Simulation summary

Formula & Space group & System & Method & Result \\
\hline
IrAl8 & I4/mmm & -2.25% biaxial strain in the (110) plane & TASK & mean density of states in a window of roughly ±0.2 eV centred on E_F 0.366 states/eV per atom \\
FePdS₂ & P-6m2 & under uniaxial strain of -2% in the [0001] direction & OFR2 & mean density of states in a window of roughly ±0.2 eV centred on E_F 0.779 states/eV per atom; average electron speed at the Fermi level 2.610 10⁵ m/s; degree of spin polarisation around E_F -24.88 %; largest local magnetic moment (spin contribution) 0.963 μ_B \\
ZrNbSiGe & Pmmm & (100) in-plane biaxial strain of +1%, no out-of-plane cell relaxation & r2SCAN & mean density of states in a window of roughly ±0.2 eV centred on E_F 0.542 states/eV per atom; average electron speed at the Fermi level 5.587 10⁵ m/s; elastic strain energy 2.928 meV atom⁻¹; mean in-plane stress (negative in compression) 2.807 GPa \\
IrPtNi₂Al₄ & I4mm & - & TM & mean density of states in a window of roughly ±0.2 eV centred on E_F 0.459 states/eV per atom \\